At the DFT (PBEsol) level, Nb-site Mo in yttrium niobate (YNbO4) (P2/c, monoclinic) (on 1 of 4 sublattice sites) shows a total spin magnetic moment of the cell of 1 μ_B and a maximum local spin moment of 0.732 μ_B.